Crystal; Symmetry; System; Functional; Remark; Result
hydroxylated m-HfO2(-111) with 2.3 terminal and 2.3 bridging OH groups per nm²; -; "reaction O-Co(C5H5)* + H2O → O-Co(OH)* + CpH (co-reactant's ligand exchange; following O-H* + CoCp2 → O-Co(C5H5)* + CpH; the grafted Co is bonded to two O of the surface), cell cross-section 1.31 nm² parallel to the surface"; r2SCAN+rVV10; -; "zero-point vibrational contribution to the activation energy out of the adsorbed precursor state -0.12 eV; zero-point energy correction to the transition-state energy relative to the separated reactants -0.02 eV; zero-point energy correction to the adsorption energy before reaction 0.10 eV; zero-point correction to ΔE_rxn, from the separated reactants to the separated products 0.03 eV"
interstitial hydrogen in amorphous indium scandium oxide (In:Sc = 5:1); -; -; HISS; "a learned potential made the glass; not checked against measurements"; σ_sites of the minimum single-hop proton hopping barrier to another O, q = +1 0.28 eV
Al(Me-amd)Cl2 adsorbed on Al/Ir-terminated IrAl(110); -; Me-amd: N,N'-dimethylacetamidinate; detailed balance with unit sticking on rev-vdW-DF2; this method missed its lab check on binding energies; "log10 of the desorption rate constant in s⁻¹ at 200 °C -1.0; log10 of the desorption rate constant in s⁻¹ at 300 °C 2.8"
beta-Ga2O3; C2/m, #12; W on the Ga site, charge +1, spin 1, on the Ga site with 6 O at a mean 2.00 Å, about C1 symmetry, nucleus: Ga with 4 O at 1.82 to 1.86 Å, 3.41 Å from the atom with the most spin; r2SCAN on HSE06 geometries; "the isotropic part lacks core polarization; in a test radical the isotropic part was over 25% off the all-electron value"; "Fermi contact term for ⁶⁹Ga 46.7 MHz; Ga-69 dipolar hyperfine constant A_dip (A∥ = A_iso + 2A_dip) 1.74 MHz"
clean (110) surface of GaP; -; "etch step *PH + HF(g) → F (on 1 Ga) + *PH-H (HF splitting its H-F bond; once the site has reacted with 1 HF), simulation cell with a 1.25 nm² cross-section parallel to the surface"; HSE06-D3(BJ)//r2SCAN+rVV10; "not checked against measurements; a higher saddle may lie on the way"; "activation barrier relative to the adsorbed state 1.38 eV; energy of the TS referenced to the separated reactants 0.43 eV; E_a,rev 0.27 eV"
V_O–N complex near the a-HfO2/a-Al2O3 interface; -; z = 0.1 Å into amorphous Al2O3, with z = 0 at interface 1; HSE06; "one site in one model; the defect moves or rebonds away from this site; includes a wider rearrangement of the stack; an unsure charge correction; its depth differs with its charge; this method missed its lab check"; thermodynamic charge-state transition energy (+4/+2) measured from the valence band top of amorphous HfO2 1.47 eV
bare C54-TiSi2(001); -; "surface Ti atom (bonded to 6 Si, and to N, O and C of the adsorbate; level with the adsorbate-free surface's top heavy atom) beside reacted Co(CO)3(NO) (split into C3CoO3 (on Si and Ti), N (on Si and Ti) and O (on Si and Ti)), coverage 0.64 per nm²"; r2SCAN+rVV10; "the thin slab distorts; the surface is metastable, as it has a lower form; other products may be lower"; "shortest Ti–Si bond 2.57 Å; d_max(Ti–Si) 2.91 Å; titanium–nitrogen bond distance to the adsorbate 2.06 Å; titanium–oxygen bond distance to the adsorbate 2.43 Å; titanium–carbon bond distance to the adsorbate 2.59 Å"
amorphous TiSi2O6; -; one Ne atom, at one cell's lowest site, centred 3.02 Å from the nearest atom of the undisturbed glass, closest contact Ne to O 3.02 Å; rev-vdW-DF2 on r2SCAN+rVV10 geometries; "not checked against measurements; a learned potential made the glass"; incorporation energy E_inc (free-gas reference, negative means bound) -0.10 eV